Crystal; System; Functional; Remark; Result
lone Pt atom on a substrate-free pristine GaS single layer; at the energy maximum along the penetration reaction coordinate; r2SCAN+rVV10; -; "distance from the sheet's mid-plane 1.50 Å; Bader charge of Pt -0.37 e; Hirshfeld moment of Pt 0.00 μB; net spin moment 0 μB; shortest Pt-S distance 2.38 Å; shortest Pt-Ga distance 2.40 Å"
single cesium adatom on a suspended hexagonal SiO2 bilayer without defects; at the relaxed adatom position; r2SCAN+rVV10; this method missed its lab check; distance from the sheet's mid-plane 4.11 Å
Ir on free-standing pristine 1L 1H-WSe2 under +4% biaxial strain (tensile); at the energy maximum along the penetration reaction coordinate; r2SCAN+rVV10; -; "distance from the sheet's mid-plane 2.55 Å; Bader charge of Ir -0.13 e; Hirshfeld moment of Ir 0.65 μB; net spin moment 1 μB; shortest Ir-Se distance 2.34 Å; shortest Ir-W distance 2.58 Å"
one Ca atom on a free-standing 1H-MoS2 monolayer with a top-bottom S vacancy pair at the closest possible separation; at the energy maximum along the penetration reaction coordinate; r2SCAN+rVV10; -; "distance from the sheet's mid-plane 0.00 Å; Bader charge of Ca 1.10 e; Hirshfeld moment of Ca 0.00 μB; net spin moment 0 μB; shortest Ca-Mo distance 2.43 Å; shortest Ca-S distance 3.01 Å"
one Ta atom on a free-standing 1H-NbS2 monolayer with a top-bottom S vacancy pair at the closest possible separation; at the relaxed adatom position; rev-vdW-DF2; the same calculation in r2SCAN+rVV10 missed its lab check; distance from the sheet's mid-plane 1.65 Å
one Ir atom on a perfect, vacancy-free 1T-PtSe2 ML sheet (freestanding); at the relaxed adatom position; r2SCAN+rVV10; this method missed its lab check; distance from the sheet's mid-plane 1.62 Å
one Cd atom on defect-free freestanding single-layer 1H-WSe2; at the energy maximum along the penetration reaction coordinate; r2SCAN+rVV10; -; "distance from the sheet's mid-plane 0.87 Å; Bader charge of Cd 0.47 e; Hirshfeld moment of Cd 0.10 μB; net spin moment 0 μB; shortest Cd-Se distance 2.40 Å; shortest Cd-W distance 2.61 Å"
one Pt atom on free-standing pristine monolayer 1T-ZrS2; at the transition state for passing through; r2SCAN+rVV10; -; "distance from the sheet's mid-plane 0.00 Å; Bader charge of Pt -0.43 e; Hirshfeld moment of Pt 0.00 μB; net spin moment 0 μB; shortest Pt-S distance 2.34 Å; shortest Pt-Zr distance 2.51 Å"